{"compound": "clean Ru(0001)", "system": "band of the symmetric stretch of H bonded to B and Ru (the lower in wavenumber of 2 such; one mode per cell) at the reacting site after the step BH3 → BH2* + H*, cell covering 1.0 square nanometres", "method": "rev-vdW-DF2", "remark": "such values missed their lab check in r2SCAN+rVV10; the product may have lower forms", "harmonic frequency [1/cm]": 1840}